{"compound": "YAlSn2", "space_group": "P4/mmm", "system": "neutral Al-on-Sn antisite, 32-atom cell", "method": "DFT-HSE06", "density of states within about 0.4 eV of the Fermi level [states/eV per atom]": 0.415}
{"compound": "Ti2Cr2CN3", "space_group": "R-3m", "system": "neutral vacancy on the Cr sublattice, 32 atoms/cell", "method": "DFT-HSE06", "density of states within about 0.4 eV of the Fermi level [states/eV per atom]": 0.239, "spin polarisation near the Fermi level [%]": 10.03, "net spin moment of the cell [μB]": 15.64, "largest spin moment on one atom [μB]": 2.534}
{"compound": "Sc2Ge3Te6", "space_group": "Cm", "system": "Te-site As (site 3 of 6), site fraction 1/18", "method": "rVV10", "remark": "doubtful: it relaxed to a cell whose proportions differ from the given one's by over 8%", "density of states within about 0.4 eV of the Fermi level [states/eV per atom]": 0.208}
{"compound": "Zr6PdBi2", "space_group": "P31m", "method": "MS-B86bl", "density of states within about 0.4 eV of the Fermi level [states/eV per atom]": 0.751}
{"compound": "Sc2FeAl4Si2", "space_group": "I4/mmm", "system": "neutral vacancy on the Sc sublattice, 36 atoms/cell", "method": "DFT-r2SCAN", "density of states within about 0.4 eV of the Fermi level [states/eV per atom]": 0.432}
{"compound": "VCo3", "space_group": "Pm-3m", "system": "Nb substituting for Co, 8.33% Nb", "method": "BEEF-vdW", "density of states within about 0.4 eV of the Fermi level [states/eV per atom]": 1.140}
{"compound": "RhPtPdSn", "space_group": "Pmmm", "method": "TASK", "density of states within about 0.4 eV of the Fermi level [states/eV per atom]": 0.736}
{"compound": "NbWIr6", "space_group": "P-6m2", "system": "W-site Mn, site fraction 1/6", "method": "r²SCAN+rVV10", "density of states within about 0.4 eV of the Fermi level [states/eV per atom]": 0.442, "spin polarisation near the Fermi level [%]": 10.96, "net spin moment of the cell [μB]": 4.242, "largest spin moment on one atom [μB]": 3.945}